First-principles data

Formula; Case; Functional; Remark; Minimum interfacial Ru-N distance [Å]; Minimum interfacial Ru-Ta distance [Å]
the coincidence interface of Ru(0001) with Ta-terminated WC-type TaN(0001); matched at 16:13 surface cells, rotated by 13.9°, TaN strained by 2.2% and 2.2%; r2SCAN; an idealized interface; 3.73; 2.50